Simulation summary

With optB88-vdW, we obtain for RuP (#62) an electronic density of states near the Fermi level (within about 0.2 eV) of 0.556 states/eV per atom.